Simulation summary

Compound, Case, Theory, Remark, Result
bare Cu2O(111), "etch step *Cu + *OH + HBr(g) → *Cu-Br + H2O(g) (HBr turning OH into H2O; once the site has reacted with 1 HBr), 1.24 nm² cell", r2SCAN+rVV10, "the saddle covers only a later part of the step; the surface is metastable, as it has a lower form; charges from the smooth valence density", Bader charge of the reacting O atom at the transition state -1.25 e; Bader charge of the reacting Br atom at the transition state -0.10 e; Bader charge of the reacting H atom at the transition state 0.20 e
pristine anatase TiO2(001), "etch step *TiF3 + HF(g) → *TiF3-F + H (on 1 OH) (HF splitting its H-F bond; once the site has reacted with 3 HF), surface area of 1.28 nm² per cell", r2SCAN+rVV10, "the surface is metastable, as it has a lower form", Bader charge of the reacting O atom at the transition state -1.18 e; Bader charge of the reacting Ti atom at the transition state 2.46 e; Bader charge of the reacting F atom at the transition state -0.78 e; Bader charge of the reacting H atom at the transition state 0.73 e
hydroxylated rutile SnO2(110) with 4.7 terminal OH and 4.7 bridging OH per nm², "reaction O-H* + O-SnBr3* → (O)2SnBr2* + HBr (later ligand exchange; following O-H* + SnBr4 → O-SnBr3* + HBr; the grafted Sn is bonded to one O and one OH of the surface), A = 1.29 nm² per surface cell", r2SCAN+rVV10, sensitive to the slab's thickness, Bader charge of the reacting O atom at the transition state -1.26 e; Bader charge of the reacting H atom at the transition state 0.17 e; Bader charge of the reacting Sn atom at the transition state 2.11 e; Bader charge of the reacting Br atom at the transition state -0.16 e
"hydroxylated monoclinic HfO2(001), with 7.6 bridging OH per nm²", "reaction O-H* + O-BCl2* → (O)2BCl* + HCl (later ligand exchange; following O-H* + BCl3 → O-BCl2* + HCl; the grafted B is bonded to two O of the surface), 1.06 nm² cell", r2SCAN+rVV10, the saddle covers only part of the step; charges from the smooth valence density, Bader charge of the reacting O atom at the transition state -1.35 e; Bader charge of the reacting H atom at the transition state 0.67 e; Bader charge of the reacting B atom at the transition state 2.23 e; Bader charge of the reacting Cl atom at the transition state -0.69 e